DFT results

NaC2O2 (space group No. 14), V_Na⁰ center, 40-atom host supercell, chemical potentials taken from the elemental phases by DFT-LDA (remark: doubtful: it includes the strain energy of another functional's geometry) => defect formation enthalpy ΔH_f 3.7 eV
Ga2Cd4AgCuSe8 (space group No. 6) by GGA-PBEsol (remark: doubtful: the gap is so narrow that the bands may be inverted) => m_h* (harmonic average over directions) 0.117 m₀